First-principles data

formula	symmetry	theory	optical reflectivity R at 450 nm [%]	optical reflectivity R at 550 nm [%]	optical reflectivity R at 633 nm [%]	optical reflectivity R at 650 nm [%]
Pt₃Zn	C2/m, monoclinic	r2SCAN	59	63	67	67
RuRh3Zn2	P4/mmm	r2SCAN	68	69	70	70